{"formula": "Ba2Si(BF4)2F6(0001)", "sg": "R3", "xc": "r²SCAN", "γ_surf [J/m2]": 0.27}
{"formula": "Cs3AgI2", "sg": "P-3m1", "case": "(01-14) surface", "xc": "r²SCAN", "γ_surf [J/m2]": 0.10}
{"formula": "YPaOs", "sg": "Pnma", "case": "(301) surface", "xc": "r²SCAN", "γ_surf [J/m2]": 1.52}
{"formula": "LiZn2FeS4(100)", "sg": "Pmc2_1", "xc": "r²SCAN", "γ_surf [J/m2]": 0.55}
{"formula": "HfZr3O8(-112)", "sg": "P-1", "xc": "r²SCAN", "γ_surf [J/m2]": 1.38}
{"formula": "Rh2BeAl(103)", "sg": "P4/mmm", "xc": "r²SCAN", "γ_surf [J/m2]": 2.56}
{"formula": "ScBP2(101)", "sg": "I-42d", "xc": "r²SCAN", "remark": "perhaps lowered by a distortion", "γ_surf [J/m2]": 0.85}
{"formula": "Mn5SiO12(201)", "sg": "Cmmm", "xc": "r²SCAN+U", "γ_surf [J/m2]": 1.54}
{"formula": "LiAlV2S6", "sg": "C2", "case": "(100) surface", "xc": "r²SCAN+rVV10", "γ_surf [J/m2]": 0.18}
{"formula": "Nb4V3Mn11(11-21)", "sg": "P-3m1", "xc": "GGA-PBEsol", "γ_surf [J/m2]": 3.20}
{"formula": "Fe9Ga7(120)", "sg": "Cmmm", "xc": "r²SCAN", "γ_surf [J/m2]": 1.77}
{"formula": "ZrTc(210)", "sg": "Pm-3m", "xc": "r²SCAN", "γ_surf [J/m2]": 2.57}
{"formula": "Cu2GeTeSe2(011)", "sg": "Imm2", "xc": "r²SCAN", "γ_surf [J/m2]": 0.37}
{"formula": "L21 Fe2TiSb(311)", "xc": "r²SCAN", "γ_surf [J/m2]": 1.58}
{"formula": "Fe13Co2Rh5", "sg": "I4/mmm", "case": "(110) surface", "xc": "r²SCAN", "γ_surf [J/m2]": 2.67}
{"formula": "SrBeO2(10-12)", "sg": "P3_121", "xc": "r²SCAN", "γ_surf [J/m2]": 1.17}
{"formula": "MgAl2B28", "sg": "P1", "case": "(-111) surface", "xc": "r²SCAN", "γ_surf [J/m2]": 2.04}
{"formula": "ZrNb3Fe8(01-13)", "sg": "P3m1", "xc": "GGA-PBEsol", "γ_surf [J/m2]": 3.03}
{"formula": "Na2MgMn2P2F2", "sg": "I4/mmm", "case": "(101) surface", "xc": "r²SCAN", "remark": "may be polar", "γ_surf [J/m2]": 1.11}
{"formula": "GaVO4(110)", "sg": "I-4", "xc": "r²SCAN", "remark": "may be polar", "γ_surf [J/m2]": 0.86}
{"formula": "InGaSnGe2Te(116)", "sg": "Pmma", "xc": "r²SCAN+rVV10", "γ_surf [J/m2]": 0.73}
{"formula": "Ga3RhO6(0001)", "sg": "R3", "xc": "r²SCAN+rVV10", "γ_surf [J/m2]": 1.42}
{"formula": "Na6Cd2O2(O2)3", "sg": "R3m", "case": "(0001) surface", "xc": "r²SCAN+rVV10", "γ_surf [J/m2]": 0.86}
{"formula": "PdTl(201)", "sg": "P2_13", "xc": "r²SCAN", "γ_surf [J/m2]": 0.59}